DFT results

1. Mg4Cu3 (space group I4/mmm): r²SCAN shortest Cu–Cu distance 2.50 Å, distance between the nearest magnesium and copper atoms 2.69 Å
2. Li4Y3PuSe8 (space group No. 166): r²SCAN distance between the nearest lithium and selenium atoms 2.83 Å, distance between the nearest yttrium and selenium atoms 2.86 Å, distance between the nearest plutonium and selenium atoms 2.91 Å
3. NaLiYb2F8 (space group No. 63): r²SCAN distance between the nearest lithium and fluorine atoms 1.87 Å, distance between the nearest ytterbium and fluorine atoms 2.17 Å, distance between the nearest sodium and fluorine atoms 2.20 Å
4. Y2PSe (space group I41/amd): r²SCAN distance between the nearest yttrium and phosphorus atoms 2.75 Å, distance between the nearest yttrium and selenium atoms 2.86 Å
5. Sr2CaIrO6 (space group No. 87): r²SCAN distance between the nearest iridium and oxygen atoms 1.92 Å, distance between the nearest calcium and oxygen atoms 2.23 Å, distance between the nearest strontium and oxygen atoms 2.59 Å
6. Pt5B (space group P21/c): r²SCAN distance between the nearest platinum and boron atoms 2.07 Å
7. CsKGeF6 (space group P312): r²SCAN distance between the nearest germanium and fluorine atoms 1.81 Å, distance between the nearest potassium and fluorine atoms 2.61 Å, distance between the nearest cesium and fluorine atoms 3.03 Å
8. K2Bi2SnS6 (space group No. 12): r2SCAN+rVV10 distance between the nearest tin and sulfur atoms 2.55 Å, distance between the nearest bismuth and sulfur atoms 2.80 Å, distance between the nearest potassium and sulfur atoms 3.16 Å